Calculated properties

[HSE06 on r2SCAN geometries] am-Ga2O3, O atom (bonded to 3 Ga; 3.43 Å from the defect) (the higher in coupling of 2 such) at interstitial H (charge -1; as H on metal; nearest metals Ga at 1.7 Å, Ga at 1.8 Å, Ga at 2.6 Å, Ga at 2.9 Å and Ga at 3.2 Å) (remark: such values missed their lab check; a learned potential made the glass; usually not the lowest form at this charge): ¹⁷O quadrupolar coupling constant C_Q = 5.16 MHz
[LAK on r2SCAN geometries] amorphous oxide of In and Zn in the atomic ratio 2:1, O atom (bonded to 3 In; to 3 In and 1 Zn without the defect; 2.39 Å from the defect) at interstitial H (charge -1; as H on metal; nearest metals In at 1.7 Å, Zn at 1.8 Å, In at 2.1 Å, In at 3.3 Å and In at 3.4 Å) (remark: such values missed their lab check; a learned potential made the glass; usually not the lowest form at this charge): ¹⁷O quadrupolar coupling constant C_Q = 5.24 MHz
[r2SCAN] amorphous oxide of Ga and Zn in the atomic ratio 2:1, O atom (bonded to 2 Ga and 1 Zn; 2.86 Å from the defect) at an O vacancy holding two H (charge +2; as one H on metal and a hydroxyl; the missing O was bonded to 2 Ga and 1 Zn; nearest metals Ga at 1.8 Å, Ga at 1.9 Å, Zn at 3.2 Å, Ga at 3.4 Å and Ga at 3.5 Å) (remark: such values missed their lab check; a learned potential made the glass): ¹⁷O quadrupolar coupling constant C_Q = 5.18 MHz, EFG asymmetry parameter η = 0.33
[r2SCAN] amorphous Ga-Zn oxide (Ga:Zn = 5:1), O atom (bonded to 3 Ga; 3.54 Å from the defect) at an O vacancy holding one H (charge +1; as H on metal; the missing O was bonded to 3 Ga; nearest metals Ga at 1.8 Å, Ga at 1.8 Å, Ga at 2.0 Å, Zn at 2.9 Å and Ga at 3.0 Å) (remark: such values missed their lab check; a learned potential made the glass; the sign means little, as η is near 1): ¹⁷O quadrupolar coupling constant C_Q = 3.65 MHz, EFG asymmetry parameter η = 0.93
[LAK on r2SCAN geometries] amorphous multicomponent oxide with In, Ga and Zn cations in a mole ratio of 1:4:1, O atom (bonded to 1 In and 2 Ga; 3.42 Å from the defect) at interstitial H (charge -1; as a hydroxyl; nearest metals Zn at 2.4 Å, Ga at 2.4 Å, Ga at 2.4 Å, Ga at 2.5 Å and Ga at 2.7 Å) (remark: such values missed their lab check; a learned potential made the glass; metals trap two of the electrons, and in HSE06 such forms are almost never as stable as charge +1; includes a lasting rearrangement of the glass): ¹⁷O quadrupolar coupling constant C_Q = 4.18 MHz
[r2SCAN] amorphous In-Ga-Zn oxide (In:Ga:Zn = 3:2:1), O atom (bonded to 2 In and 1 Ga; 2.57 Å from the defect) at an O vacancy with one H 2.4 Å away (charge -1; as H on metal; the missing O was bonded to 1 In, 1 Ga and 2 Zn; the metals nearest to the vacant site are In at 1.7 Å, In at 1.9 Å, Ga at 2.5 Å, In at 2.5 Å and In at 3.4 Å) (remark: such values missed their lab check; a learned potential made the glass; it may ionize in a larger cell; metals trap two of the electrons, and in HSE06 such forms are almost never as stable as charge +1): ¹⁷O quadrupolar coupling constant C_Q = 5.30 MHz, EFG asymmetry parameter η = 0.39
[LAK on r2SCAN geometries] amorphous oxide of In and Zn in the atomic ratio 1:3, O atom (bonded to 4 Zn; 3.54 Å from the defect) at an O vacancy with one H 2.5 Å away (charge -1; as H on metal; the missing O was bonded to 1 In and 3 Zn; the metals nearest to the vacant site are Zn at 1.5 Å, Zn at 1.7 Å, In at 2.1 Å, Zn at 2.1 Å and Zn at 3.1 Å) (remark: such values missed their lab check; a learned potential made the glass; it may ionize in a larger cell; metals trap two of the electrons, and in HSE06 such forms are almost never as stable as charge +1): ¹⁷O quadrupolar coupling constant C_Q = 1.74 MHz
[r2SCAN with semicore states] amorphous In-Zn oxide (In:Zn = 1:1), O atom (bonded to 2 In and 2 Zn at 1.98 to 2.20 Å), defect-free, quenched sample 6 (remark: such values missed their lab check; a learned potential made the glass): ¹⁷O quadrupolar coupling constant C_Q = 3.70 MHz
[HSE06 on r2SCAN geometries] amorphous In-Ga oxide (In:Ga = 1:5), O atom (bonded to 1 In and 3 Ga; 3.78 Å from the defect) at interstitial H (charge +1; as a hydroxyl; nearest metals Ga at 2.3 Å, In at 2.4 Å, Ga at 2.5 Å, In at 2.7 Å and Ga at 2.8 Å) (remark: such values missed their lab check; a learned potential made the glass; the sign means little, as η is near 1): ¹⁷O quadrupolar coupling constant C_Q = 2.50 MHz
[r2SCAN] amorphous oxide of In and Ga in the atomic ratio 2:1, O atom (bonded to 2 In and 1 Ga; 3.71 Å from the defect) at interstitial H (charge -1; as H on metal; nearest metals In at 1.9 Å, In at 1.9 Å, Ga at 2.3 Å, In at 3.2 Å and Ga at 3.3 Å) (remark: such values missed their lab check; a learned potential made the glass; usually not the lowest form at this charge): ¹⁷O quadrupolar coupling constant C_Q = 4.38 MHz, EFG asymmetry parameter η = 0.49
[HSE06 on r2SCAN geometries] amorphous oxide of In and Zn in the atomic ratio 1:5, O atom (bonded to 5 Zn; 3.63 Å from the defect) at interstitial H (charge +1; as a hydroxyl; nearest metals Zn at 2.3 Å, Zn at 2.4 Å, Zn at 2.6 Å, Zn at 2.7 Å and Zn at 2.8 Å) (remark: such values missed their lab check; a learned potential made the glass; includes a lasting rearrangement of the glass): ¹⁷O quadrupolar coupling constant C_Q = 2.12 MHz
[LAK on r2SCAN geometries] amorphous multicomponent oxide with In, Ga and Zn cations in a mole ratio of 5:1:6, O atom (bonded to 1 In and 3 Zn; 2.85 Å from the defect) at interstitial H (charge -1; as H on metal; nearest metals Zn at 1.6 Å, Zn at 1.7 Å, In at 3.1 Å, In at 3.4 Å and Zn at 3.4 Å) (remark: such values missed their lab check; a learned potential made the glass; usually not the lowest form at this charge; includes a lasting rearrangement of the glass): ¹⁷O quadrupolar coupling constant C_Q = -2.33 MHz
[HSE06 on r2SCAN geometries] amorphous oxide of In and Ga in the atomic ratio 1:2, O atom (bonded to 2 In and 1 Ga; 3.10 Å from the defect) at an O vacancy holding one H (charge +1; as H on metal; the missing O was bonded to 1 In and 2 Ga; nearest metals Ga at 1.7 Å, In at 2.0 Å, Ga at 2.6 Å, Ga at 3.3 Å and In at 3.4 Å) (remark: such values missed their lab check; a learned potential made the glass): ¹⁷O quadrupolar coupling constant C_Q = 5.42 MHz
[LAK on r2SCAN geometries] amorphous oxide of In and Ga in the atomic ratio 1:1, O atom (bonded to 3 In and 1 Ga at 1.93 to 2.33 Å), defect-free, quenched sample 7 (remark: such values missed their lab check; a learned potential made the glass): ¹⁷O quadrupolar coupling constant C_Q = 2.85 MHz
[HSE06 on r2SCAN geometries] amorphous multicomponent oxide with In, Ga and Zn cations in a mole ratio of 1:1:2, O atom (bonded to 2 Ga and 2 Zn; to 2 Ga and 1 Zn without the defect; 3.01 Å from the defect) at an O vacancy (charge 0; the missing O was bonded to 2 In and 1 Ga; nearest metals Ga at 1.5 Å, In at 1.7 Å, In at 2.2 Å, Ga at 3.3 Å and Ga at 3.5 Å) (remark: such values missed their lab check; a learned potential made the glass): ¹⁷O quadrupolar coupling constant C_Q = 3.26 MHz
[r2SCAN with semicore states] amorphous multicomponent oxide with In, Ga and Zn cations in a mole ratio of 10:1:1, O atom (bonded to 2 In and 1 Ga at 1.83 to 2.19 Å), defect-free, quenched sample 7 (remark: such values missed their lab check; a learned potential made the glass): ¹⁷O quadrupolar coupling constant C_Q = 5.13 MHz
[HSE06 on r2SCAN geometries] amorphous multicomponent oxide with In, Ga and Zn cations in a mole ratio of 2:3:1, O atom (bonded to 3 Ga; to 3 Ga and 1 Zn without the defect; 2.21 Å from the defect) at an O vacancy (charge +2; the missing O was bonded to 3 In and 1 Ga; nearest metals In at 2.4 Å, In at 2.4 Å, In at 2.5 Å, Ga at 2.6 Å and Ga at 2.6 Å) (remark: such values missed their lab check; a learned potential made the glass; includes a lasting rearrangement of the glass): ¹⁷O quadrupolar coupling constant C_Q = 5.58 MHz
[r2SCAN] amorphous oxide of Ga and Zn in the atomic ratio 1:5, O atom (bonded to 4 Zn; 3.88 Å from the defect) at interstitial H (charge +1; as a hydroxyl; nearest metals Zn at 2.4 Å, Zn at 2.6 Å, Zn at 3.1 Å, Ga at 3.1 Å and Zn at 3.1 Å) (remark: such values missed their lab check; a learned potential made the glass): ¹⁷O quadrupolar coupling constant C_Q = 3.55 MHz, EFG asymmetry parameter η = 0.10
[LAK on r2SCAN geometries] amorphous oxide of Ga and Zn in the atomic ratio 1:1, O atom (bonded to 1 Ga and 2 Zn; 2.19 Å from the defect) at interstitial H (charge -1; as a hydroxyl; nearest metals Zn at 2.4 Å, Zn at 2.4 Å, Zn at 2.6 Å, Zn at 2.7 Å and Zn at 3.2 Å) (remark: such values missed their lab check; a learned potential made the glass; metals trap two of the electrons; includes a lasting rearrangement of the glass): ¹⁷O quadrupolar coupling constant C_Q = 4.29 MHz
[r2SCAN with semicore states] amorphous multicomponent oxide with In, Ga and Zn cations in a mole ratio of 1:2:1, O atom (bonded to 2 Ga and 2 Zn at 1.84 to 2.18 Å), defect-free, quenched sample 8 (remark: such values missed their lab check; a learned potential made the glass; the sign means little, as η is near 1): ¹⁷O quadrupolar coupling constant C_Q = -2.12 MHz
[LAK on r2SCAN geometries] low-density amorphous InGaZnO4 (5.24 g/cm³), O atom (bonded to 1 In, 1 Ga and 2 Zn; 3.93 Å from the defect) at interstitial H (charge +1; as a hydroxyl; nearest metals Zn at 2.5 Å, Zn at 2.6 Å, Ga at 3.3 Å, Zn at 3.4 Å and In at 3.4 Å) (remark: such values missed their lab check; a learned potential made the glass; includes a lasting rearrangement of the glass; the sign means little, as η is near 1): ¹⁷O quadrupolar coupling constant C_Q = -3.04 MHz
[LAK on r2SCAN geometries] amorphous In-Ga-Zn oxide (In:Ga:Zn = 2:1:3), O atom (bonded to 1 In, 1 Ga and 2 Zn; to 2 In, 1 Ga and 2 Zn without the defect; 2.93 Å from the defect) at an O vacancy (charge 0; the missing O was bonded to 2 In and 1 Zn; nearest metals Zn at 1.3 Å, In at 2.1 Å, In at 2.2 Å, Ga at 2.9 Å and Ga at 3.0 Å) (remark: such values missed their lab check; a learned potential made the glass): ¹⁷O quadrupolar coupling constant C_Q = 4.36 MHz
[LAK on r2SCAN geometries] amorphous oxide of In and Zn in the atomic ratio 1:2, O atom (bonded to 1 In and 3 Zn at 1.98 to 2.18 Å), defect-free, quenched sample 3 (remark: such values missed their lab check; a learned potential made the glass): ¹⁷O quadrupolar coupling constant C_Q = -2.06 MHz
[LAK on r2SCAN geometries] amorphous multicomponent oxide with In, Ga and Zn cations in a mole ratio of 4:1:1, O atom (bonded to 1 In, 1 Ga and 1 Zn; 2.80 Å from the defect) at an O vacancy holding two H (charge +2; as one H on metal and a hydroxyl; the missing O was bonded to 4 In; nearest metals In at 2.1 Å, In at 2.3 Å, In at 2.5 Å, In at 2.6 Å and Ga at 3.3 Å) (remark: such values missed their lab check; a learned potential made the glass): ¹⁷O quadrupolar coupling constant C_Q = 4.30 MHz